Calculated properties

aqueous-phase Si–N bond cleavage by H2O in the silicon nitride model cluster SiF₃-N(SiH₃)₂, 6 further explicit waters, in pure water, associative path by ωB97M-V/C-PCM//B3LYP-D4 (remark: this method missed its lab check) -> ΔG(separated reactants → reactant complex) at 25 °C 30.2 kJ/mol, G(first intermediate, adduct) − G(separated reactants) at 25 °C 9.8 kJ/mol, Gibbs free energy of the second transition state (H transfer) relative to the separated reactants at 25 °C 14.0 kJ/mol, Gibbs free energy change from the separated reactants to the second intermediate, an adduct, at 25 °C 11.8 kJ/mol, G(TS3, H transfer) − G(isolated reactants) at 25 °C 27.9 kJ/mol, Gibbs energy of the third reaction intermediate (adduct) minus the summed Gibbs energies of the individual reactants at 25 °C 11.7 kJ/mol
H interstitial in amorphous In-Sn-Zn-O (In:Sn:Zn = 3:1:2) by HSE06 (relaxed in HSE06) (remark: a learned potential made the glass; not checked against measurements; in r2SCAN it would probably ionise first at some sites; a larger cell would probably lower r2SCAN's barrier at some sites) -> standard deviation over sites of the lowest single-hop migration barrier for H moving between metal atoms, charge state -1 0.52 eV
CCCHCC(ads) on (Al,Co)-terminated CoAl(110) with AlCl(ads) already present at 5.5 nm⁻², 0.91 nm² cell by RPBE//rev-vdW-DF2 (remark: the same calculation in rev-vdW-DF2 missed its lab check on clean surfaces) -> formation energy w.r.t. CH₄(g) + H₂(g) 9.55 eV, ΔΔE_ads vs. clean surface (positive = weaker binding) 1.09 eV
hydrogen interstitial (H_i) in amorphous In-Sn oxide with In:Sn = 5:1 by DD-PBE0 (remark: a learned potential made the glass; not checked against measurements) -> σ[ε(+1/-1)] over sites (q = -1: hydride only) 0.24 eV
GaAs (F-43m), Bi on As's site at the As core of the Lomer edge dislocation, Burgers vector 1/2⟨110⟩, line along ⟨110⟩, glide plane (001), core structure: 5/7 ring, one defect per 16.0 Å of line by dielectric-dependent r2SCAN hybrid on r2SCAN geometries (remark: the same calculation in r2SCAN missed its lab check in Si; the crystal between the cell's cores is strongly sheared) -> binding energy to the dislocation in charge state 0 (positive = attractive) 0.60 eV
bare anatase TiO2(101), reaction AlCl3 → AlCl2* + Cl* (dissociative adsorption), 1.16 nm² cell by r2SCAN+rVV10 -> product bond length r(Al–O) for the newly formed bond 1.80 Å, product bond length r(Cl–Ti) for the newly formed bond 2.23 Å
MgO (No. 225), palladium on the magnesium site, charge 0, spin 1, about Oh symmetry, nucleus: Mg with 6 O at 2.10 to 2.11 Å, 2.98 Å from the atom with the most spin, mean of 12 alike by HSE06 hybrid DFT -> magnesium-25 quadrupole coupling constant eQV_zz/h 1.36 MHz, EFG asymmetry parameter η 0.14, spin-up minus spin-down electron count in the atom's Voronoi cell -0.003 electrons
rutile GeO₂, molybdenum on the germanium site, charge +1, spin 1/2, about D2h symmetry, nucleus: Ge with 6 O at 1.85 to 1.92 Å, 2.94 Å from the atom with the most spin, mean of 2 alike by r2SCAN on HSE06 geometries -> spin-up minus spin-down electron count in the atom's Voronoi cell 0.019 electrons
amorphous In-Ga-Zn oxide (In:Ga:Zn = 1:4:1), O atom (bonded to 3 In and 1 Ga; 3.48 Å from the defect) at an O vacancy holding one H (charge -1; as H on metal; the missing O was bonded to 1 In, 2 Ga and 1 Zn; nearest metals Zn at 2.1 Å, In at 2.2 Å, Ga at 2.2 Å, Ga at 2.8 Å and Zn at 3.1 Å) by r2SCAN meta-GGA (remark: such values missed their lab check; a learned potential made the glass; it may ionize in a larger cell; metals trap two of the electrons, and in HSE06 such forms are almost never as stable as charge +1) -> nuclear quadrupole coupling constant C_Q of ¹⁷O 3.01 MHz, EFG asymmetry parameter η 0.14
Li atom occupying an W site in amorphous W₂C, mean over sites by r2SCAN meta-GGA (remark: a learned potential made the glass) -> Bader charge on the Li atom 0.84 e, Bader atomic volume of Li 2.9 Å3, magnetic moment of Li 0 μ_B, d_NN of Li 2.12 Å
beta-Ga₂O₃ (No. 12), magnesium on the gallium site adjacent to a gallium vacancy defect, on the Ga site with 4 O neighbours at a mean 1.84 Å and the Ga site with 6 O neighbours at a mean 2.00 Å, net spin 1 μB at charge +1 and 2 μB at charge 0, in a metastable form at charge +1 and 0 by r2SCAN meta-GGA (remark: the same atoms are lower as another defect; may be a broken-symmetry spin state; one charge is never the lowest (negative U); the pair isn't bound at some charges; such values missed their lab check) -> effective harmonic phonon energy of the q = +1 potential energy curve in the +1/0 configuration coordinate diagram 28 meV, ΔE_rel at q = 0, initial geometry q = +1 0.88 eV, S_HR in charge state 0, from the geometry of charge state +1 22, effective harmonic phonon energy of the q = 0 potential energy curve in the +1/0 configuration coordinate diagram 31 meV, photoluminescence linewidth at 0 K for recombination of a conduction-band electron with the defect in charge state +1 0.48 eV
hydroxylated monoclinic HfO2(-111), with 2.3 terminal OH and 2.3 bridging OH per nm², reaction O-H* + TaF5 → O-TaF4* + HF (first ligand exchange), 1.31 nm² cell by transition-state theory on r2SCAN+rVV10 (remark: this method missed its lab check on barriers; a higher saddle may lie on the way; a lower path may exist; the products lie above the transition state) -> log10 of the first-order rate constant in s⁻¹ for barrier crossing from the adsorbed state at 100 °C -4.0, log10 of the first-order rate constant in s⁻¹ for barrier crossing from the adsorbed state at 200 °C -0.5, log10 of the first-order rate constant in s⁻¹ for barrier crossing from the adsorbed state at 300 °C 1.7, log10 of the first-order rate constant in s⁻¹ for barrier crossing from the adsorbed state at 400 °C 3.3
adatom-reconstructed clean Si(111)-2×2, reaction SbCl3(g) → SbCl2* + Cl* (dissociative adsorption; SbCl2 goes to the Si rest atom and Cl to the Si adatom) at an adatom and the nearest rest atom (bare Si and bare Si), 1.54 nm² cell by RPBE//r2SCAN+rVV10 (remark: not checked against measurements) -> energy of adsorption before reaction, with negative values for bound states -0.06 eV, energy of the product at the best site found, relative to the separated reactants -1.68 eV
structurally distorted (100)-oriented cubic TaN with a bare surface, C atom (bonded to 3 H and Si; one of 3 alike) of intact adsorbed SiMe3(OMe), coverage 0.65 per nm² by PBEsol ΔSCF on r2SCAN+rVV10 geometries (remark: not checked against measurements; the thin slab distorts; the surface is metastable, as it has a lower form; the slab is probably too thin, so it may be 0.4 eV off; at best metastable, as a reacted form is lower; a charge-transfer final state, so the main line may lie higher) -> core-level C 1s binding-energy shift (relative to C bonded to 3 H and Si in gaseous SiMe3(OMe), after adding the adsorbate-free surface's work function) -0.37 eV
Ta at the coincidence interface of Rh(111) with Ta-terminated WC-type TaN(0001), one solute atom per 1.00 nm², matched at 16:13 surface cells, rotated by 13.9°, TaN strained by 1.5% and 1.5% by DFT (PBEsol) (remark: the same calculation in r2SCAN missed its lab check; an idealized interface, with no sites tried inside the TaN; the conductor would break within itself first) -> Rice-Wang strengthening energy per solute atom (positive = strengthening, negative = embrittling), solute remaining on the Rh surface -0.42 eV
amorphous In-Zn-O with In:Zn = 5:1, O atom (neighbours In at 2.06 Å (which has 4 O), In at 2.13 Å (6 O), In at 2.13 Å (6 O), In at 2.46 Å (6 O)), defect-free, quenched sample 5 by r2SCAN meta-GGA (remark: not checked against measurements; a learned potential made the glass) -> initial-state O 1s core-level shift (CLS) from the mean O binding energy in the defect-free film 0.00 eV
hydroxylated wurtzite ZnO(0001), with 5.6 bridging OH per nm², N atom (bonded to 2 H and N, and to Zn of the surface; donating an H bond to O; one of 2 alike) of intact adsorbed N2H4, coverage 0.92 per nm² by r2SCAN on r2SCAN+rVV10 geometries (remark: the slab has an unscreened polarization field; a bond of the surface opens) -> net Bader charge of the nitrogen atom in the ground state -0.88 e, Q_Bader of N (final state, incl. core-hole charge) -0.94 e, Bader electron gain ΔN of the adsorbate in response to core ionization (overestimates the transferred charge) 0.30, range of initial-state N 1s core-level shifts among like atoms (max − min) 0.14 eV
α-cristobalite SiO2(101) with 4.9 single silanols per nm², C atom (in a molecule with no bond to the surface; bonded to 3 H and N) of intact adsorbed HNEtMe, coverage 0.61 per nm² by HSE06 ΔSCF on r2SCAN+rVV10 geometries (remark: not checked against measurements; at best metastable, as a reacted form is lower) -> core-level C 1s binding-energy shift (relative to C bonded to 3 H and N in gaseous HNEtMe) 0.37 eV
Pb-doped InP (F-43m, 3.1×10²⁰ cm⁻³, 1.56% of In sites substituted), periodic array of neutral dopants, at the undoped r2SCAN+rVV10 lattice, no spin-orbit coupling by LAK on r2SCAN geometries (remark: not checked against measurements) -> E_V(doped) − E_V(undoped) with the host cores aligned -0.002 eV, spectral weight retained by the valence band edge 100 %, Pb character at the top of the valence band 0.3 %, spin splitting at the top of the valence band (E_minority − E_majority) 0.012 eV
Al₃Nb (No. 139), D022 structure, in shear on (110) along [1-11], other stresses relaxed by r2SCAN meta-GGA -> strain along the plane normal under 1.4% shear 0.0 %, strain along the plane normal under 3.5% shear 0.0 %, strain along the plane normal under 7% shear 0.1 %, strain along the plane normal under 10.5% shear 0.1 %, strain along the plane normal under 14% shear 0.2 %, strain along the plane normal under 17.5% shear 0.3 %
Ta(110) at a terrace loading of 3.3 Br/nm², etch step *TaBr + *Br → TaBr2(g) (the Ta is an adatom, and takes Br from the terrace), 1.23 nm² cell by r2SCAN+rVV10 (remark: not checked against measurements; the open-shell product is less sure) -> reaction energy including product desorption 5.90 eV, desorption energy of the gaseous reaction product 5.50 eV, E_des of the product from its lowest-energy adsorbed state found 5.78 eV
the reactant complex of the gas-phase oxidative addition RuH2(PF3)3 + SiH2Cl2 → RuH3(SiHCl2)(PF3)3, singlet by PBE0-D3(BJ)//ωB97X-D3(BJ) (remark: not checked against measurements) -> relative enthalpy at 298 K (vs. separated reactants) -71.7 kJ/mol
H-covered Ru(0001) (θ = 1 ML, fcc sites), surface Ru atom (bonded to 2 H and 9 Ru, and to C of the adsorbate; 0.1 Å above the adsorbate-free surface's top heavy atom; one of 3 alike) beside intact adsorbed CF, coverage 0.99 per nm² by r2SCAN ΔSCF on r2SCAN+rVV10 geometries (remark: its lab check passed, but had no case like this; at best metastable, as a reacted form is lower; a bond of the surface opens) -> Ru 3d5/2 BE (vs. E_F, one-point calibration to experiment) 279.79 eV, Ru 3d5/2 binding energy shift relative to the substrate peak -0.20 eV, initial-state component of the Ru 3d5/2 binding energy shift with respect to the substrate line -0.22 eV, relaxation contribution to the Ru 3d5/2 chemical shift with respect to the substrate peak 0.02 eV
β-Si₃N₄(0001) with surface densities of 6.0 nm⁻² for NH₂ and 6.0 nm⁻² for NH, band of the rock of NH2 bonded to Si (3 modes per cell) at the reacting site before the step N-H* + Si(nPr)(OMe)3 → N-Si(nPr)(OMe)2* + MeOH, 1.5 nm² cell by DFT (PBEsol) (remark: such values missed their lab check in r2SCAN+rVV10) -> harmonic band position averaged over modes with intensities as weights 869 1/cm
gas-phase dissociative electron attachment e⁻ + VCl3(NHtBu) → VCl2(NHtBu) + Cl⁻ by PBE0-D3(BJ)//ωB97X-D3(BJ) (remark: not checked against measurements) -> thermochemical threshold at 0 K -0.19 eV
a free-standing (010) film of 6 cation layers cut from polar orthorhombic (Pca21) Hf0.5Zr0.5O2, polar axis c, Hf and Zr in alternate planes, 1×2 cell, bare by one-shot HSE06 on r2SCAN+rVV10 orbitals and geometries (remark: this method missed its lab check; it may have no barrier to the lower form; only metastable; the k-mesh can miss a band edge) -> ionisation potential from the bulk valence band maximum at the higher-vacuum-level face 9.24 eV, ionisation potential from the bulk valence band maximum at the lower-vacuum-level face 8.45 eV
amorphous In-Zn-O with In:Zn = 1:2, O atom (neighbours Zn at 1.97 Å (which has 4 O), Zn at 2.07 Å (5 O), In at 2.08 Å (5 O), In at 2.29 Å (5 O); 2.93 Å from the defect) at an O vacancy (charge 0; the missing O was bonded to 1 In and 3 Zn; nearest metals Zn at 1.7 Å, Zn at 1.8 Å, In at 2.2 Å, Zn at 2.7 Å and In at 3.0 Å) by LAK ΔSCF on r2SCAN geometries (remark: not checked against measurements; a learned potential made the glass; it may ionize in a larger cell; includes a lasting rearrangement of the glass) -> ΔE_B(O 1s) with respect to the pristine-film O average -0.14 eV
amorphous In-Ga-O with In:Ga = 1:2, Ga atom (bonded to 5 O; 2.41 Å from the defect) at an O vacancy holding two H (charge 0; as two H on metals; the missing O was bonded to 2 Ga; nearest metals Ga at 1.7 Å, Ga at 1.9 Å, Ga at 2.6 Å, In at 3.4 Å and In at 3.5 Å) by HSE06 on r2SCAN geometries (remark: such values missed their lab check; a learned potential made the glass; includes a lasting rearrangement of the glass) -> C_Q(⁷¹Ga) 18.3 MHz
dimerized Ge(100)-(2×1) with one terminal Ge-H bond per dimer atom, etch step (*Ge)GeH3 + *Ge-H → *Ge + *Ge + GeH4(g) (GeH4 leaving, with a neighbour's H; once the site has reacted with 2 H2), 1.28 nm² cell by r2SCAN+rVV10 (remark: so low a frequency is only rough) -> TS imaginary frequency (lower bound) 86 1/cm
Os (P63/mmc), free-standing 0.65 nm thick (0001) film, 3 atomic layers, with 7.7 Cl atoms/nm² adsorbed in an ordered layer on the top face by RPBE on rescaled r2SCAN geometries (remark: not checked against measurements; the adsorbed atoms are so close that they probably repel and overlap) -> adsorption energy per Cl atom relative to ½ Cl₂ (negative = bound, no ZPE) -1.11 eV
the gas-phase dissociative ionization e⁻ + Sn(NHMe)(NEtMe) → Sn(NEtMe)⁺ + NHMe + 2 e⁻ by CCSD(T)//ωB97X-D3(BJ) (remark: not checked against measurements) -> thermochemical threshold at 0 K 9.07 eV
AlP (No. 216), in tension along [110], other stresses relaxed by RPBE -> tensile Cauchy stress σ at a strain of 1% 1.21 GPa, tensile Cauchy stress σ at a strain of 2.5% 2.94 GPa, tensile Cauchy stress σ at a strain of 5% 5.58 GPa, tensile Cauchy stress σ at a strain of 7.5% 7.95 GPa, tensile Cauchy stress σ at a strain of 10% 10.0 GPa, tensile Cauchy stress σ at a strain of 12.5% 11.8 GPa